Computed values

MS-B86bl predicts that Hf2NbSi (space group P4/mmm) (constrained to the Hf2NbGa lattice) has a N(E) within ~0.2 eV of E_F of 0.765 states/eV per atom and an average v_F of 3.421 10⁵ m/s.
GGA-PBEsol gives Ti2HfC (space group P63/mmc) (remark: without LO-TO splitting) an ω_max(Γ) of 629 cm⁻¹.